rev-vdW-DF2 predicts that NbSe2H in R3m has a volume of 17 Å3/atom.
r2SCAN gives TaRuN2 in P321 a volume of 11 Å3/atom.
LDA gives HfZrTi2S8 in P3m1 (-3% uniaxial strain along [11-20]) a volume of 19 Å3/atom.
HSE06 predicts that Mg2CdHgZn2Te6 in P2 (-2.4% biaxial strain in the (001) plane) has a volume of 28 Å3/atom.
OFR2 gives Ti2AgZnGa2 in P-6m2 (at 12 GPa) a volume of 14 Å3/atom.
HSE06 gives V4Rh in C2/m a volume of 13 Å3/atom.
PET-OMat-S (machine-learned potential) predicts that Ti2InC MAX phase (-0.75% uniaxial strain along [0001]) has a volume of 15 Å3/atom.
LDA predicts that Sr3Hg2Mg2P4 in P-3m1 has a volume of 23 Å3/atom.